polar orthorhombic (Pca21) ZrO2 with Ga on 6.25% of the cation sites and compensating vacancies on 1.56% of the O sites, (001) film at +1% biaxial strain, one quasi-random Zr30Ga2O63 cell, uniform polarization reversal through the tetragonal structure; HSE06 on r2SCAN+rVV10 geometries (remark: not checked against measurements; the reversed state isn't stable); barrier toward the tetragonal phase 10.8 meV per formula unit